{"formula": "LiTbP4O12", "sg": "C2/c", "xc": "r²SCAN", "theoretical density [g/cm³]": 3.61, "formation energy with respect to competing phases [meV atom⁻¹]": -20}